Simulation summary

- α-cristobalite SiO2(101) with 4.9 NH2 per nm², reaction N-H* + HfCp(NMe2)3 → N-Hf(C5H5)(NMe2)2* + HNMe2 (HfCp(NMe2)3 = (cyclopentadienyl)tris(dimethylamido)hafnium), 1.63 nm² cell: ωB97M-V//r2SCAN+rVV10 (remark: r2SCAN+rVV10 missed its lab check on barriers; the slab has a lower form; the surface is metastable, as it has a lower form) reaction barrier from the adsorbed state 0.62 eV, transition-state energy relative to the separated reactants -0.36 eV
- amorphous WO3 with 4.1 OH per nm² (a model of tungsten's native oxide), carrying the product of O-H* + RuCp2 → O-Ru(C5H5)* + CpH, reaction Ru(C5H5)* + H2 → RuH(C5H5)* + H* (with that H on an atom that held the fragment), surface cell area 1.46 nm²: rev-vdW-DF2//r2SCAN+rVV10 (remark: not checked against measurements; one patch of a glass that a learned potential made; the path was followed in a higher electronic state; the precursor's own reaction is doubtful) reaction barrier from the adsorbed state 1.15 eV, transition-state energy relative to the separated reactants 1.07 eV, ΔEr for forming the adsorbed products from the non-interacting reactants 0.80 eV
- TiN(100) (clean surface), reaction [C4H7O2]* + MoCl5 → Cl* + [C4H7O2]MoCl4* at a full inhibitor layer of butanoic acid (bound by nPrCOOH → C4H7O2* + ½ H2; 5.6 per nm²), surface cell area 1.78 nm²: optB88-vdW//r2SCAN+rVV10 (remark: not checked against measurements; from a constrained structure, not a true saddle; the adsorbed precursor is ionized, so this holds only at about one per cell) reaction barrier from the adsorbed state 3.67 eV
- Si(100)-2×1 fully covered by H–Si–Si–OH dimers with the same orientation along the row, reaction Si-H* + RuCp2 → Si-Ru(C5H5)* + CpH (with further changes of bonds; RuCp2 = bis(cyclopentadienyl)ruthenium), surface cell area 1.18 nm²: rev-vdW-DF2//r2SCAN+rVV10 (remark: r2SCAN+rVV10 missed its lab check on barriers) reaction barrier from the adsorbed state 2.29 eV, transition-state energy relative to the separated reactants 1.50 eV
- clean (0001) facet of Ru, reaction Cu(hfac)2 → Cu(hfac)* + hfac* (Cu(hfac)2 = bis(hexafluoroacetylacetonato)copper), surface cell area 1.57 nm²: optB88-vdW//r2SCAN+rVV10 (remark: r2SCAN+rVV10 missed its lab check on barriers; a higher saddle may lie on the way; an unconfirmed saddle; crowded by its periodic images; the adsorbed molecule has a nearly broken bond) reaction barrier from the adsorbed state 0.80 eV
- β-Si3N4(0001) with 6.0 Cl and 6.0 NH per nm², reaction N-H* + RuO4 → N-RuO3(OH)*, 1.50 nm² cell: r2SCAN+rVV10 (remark: this method missed its lab check on barriers) reaction barrier from the adsorbed state 3.02 eV, transition-state energy relative to the separated reactants 2.74 eV
- OH-terminated wz-CoO(0001), 5.7 bridge-bonded OH per nm², a model for cobalt's native oxide, reaction O-[C6H11]* + MoCl5 → O-MoCl4* + [C6H11]Cl* at a full inhibitor layer of 3-hexyne (bound by hexyne + H* → C6H11*; 2.8 per nm²), surface cell area 1.40 nm²: r2SCAN+rVV10 (remark: not checked against measurements; a higher saddle may lie on the way; an unconfirmed saddle; other bonds change too; the adsorbed precursor is ionized, so this holds only at about one per cell) reaction barrier from the adsorbed state 2.74 eV
- bare TiSi2 (C54) (001), reaction Hf(NMe2)4 → C8H23HfN4* + H* (by C-H scission; Hf(NMe2)4 = tetrakis(dimethylamido)hafnium) at a full inhibitor layer of acetic acid (bound by AcOH → C2H3O2* + H*; 3.2 per nm²), less one molecule per cell,, surface cell area 1.57 nm²: optB88-vdW//r2SCAN+rVV10 (remark: not checked against measurements; the slab has a lower form) reaction barrier from the adsorbed state 1.65 eV